{"compound": "monoclinic SnZrS4", "space_group": "C2/m, No. 12", "method": "rev-vdW-DF2", "⟨d⟩ from the Zr site to its 6 NNs [Å]": 2.582}